Simulation summary

Calculations on Ti<sub>2</sub>CS in P6<sub>3</sub>/mmc with r²SCAN yield a computed band gap of 0.00 eV. Experiment gives it a band gap of 0 eV (MAX phase, a metal, no gap).
Calculations on Ag2NiGeO4 in P2/m with r2SCAN+U yield a computed band gap of 0.88 eV.
With HSE06, we obtain for AlCr(BO<sub>3</sub>)<sub>2</sub> in R-3 a computed band gap of 4.99 eV.
With TASK, we obtain for Hf2OS3 in P21/m a computed band gap of 2.34 eV.
With HSE06+D3, we obtain for PtSn3S8 in P-3m1 a computed band gap of 2.03 eV.
Calculations on Al<sub>2</sub>Ti<sub>2</sub>SnSi<sub>2</sub>O<sub>13</sub> in P312 with DD-RSH-CAM with spin-orbit coupling yield a computed band gap of 6.68 eV.
With r²SCAN, we obtain for SrPbHg<sub>6</sub>Ti<sub>8</sub>O<sub>24</sub> in R-3 a computed band gap of 2.45 eV.
With r2SCANh, we obtain for La<sub>2</sub>Ti<sub>3</sub>O<sub>9</sub> in C2/m a computed band gap of 3.34 eV.
Calculations on Se<sub>8</sub>S in C2 with HSE06 yield a computed band gap of 1.70 eV.
Calculations on Pb<sub>2</sub>YAgTe<sub>4</sub> in Cmmm with HSE06 yield a computed band gap of 1.36 eV.
Calculations on Lu<sub>4</sub>Zr<sub>3</sub>O<sub>12</sub> in P-1 with r²SCAN yield a computed band gap of 4.60 eV.
Calculations on Zn<sub>2</sub>BiSb<sub>3</sub> in P4<sub>1</sub> with r2SCAN+rVV10 yield a computed band gap of 0.55 eV.
Calculations on calcite-type AlBO3 in R-3c with HSE06 yield a computed band gap of 7.97 eV.
With HSE06, we obtain for KCuSe4 in P213 a computed band gap of 2.16 eV.
Calculations on GeBr<sub>2</sub>Cl<sub>2</sub> in F-43m with HSE06 yield a computed band gap of 3.54 eV.
With HSE06, we obtain for Ba3Sr2In2Se6 in R-3m a computed band gap of 1.49 eV.
Calculations on Sb12SiO20 in I23 with HSE06 yield a computed band gap of 3.40 eV.
Calculations on Sc6HfZr6TaN16 in R-3m with r²SCAN yield a computed band gap of 0.00 eV.
With r²SCAN, we obtain for PbLa3TbSi3O13 in P63 (remark: 4f levels left out) a computed band gap of 5.08 eV.
Calculations on HfTi3N in Pmn21 with r²SCAN yield a computed band gap of 0.00 eV.
With r²SCAN, we obtain for BaCdPbP<sub>2</sub> in R-3m a computed band gap of 0.31 eV.
Calculations on La<sub>2</sub>(N<sub>3</sub>)NF<sub>2</sub> in C2/m with r2SCANh yield a computed band gap of 3.01 eV.
With HSE06, we obtain for corundum-type Mg4Ta2O9 in P-3c1 a computed band gap of 5.97 eV.
Calculations on AlTiO₃ in R32 with HSE06 yield a computed band gap of 1.23 eV.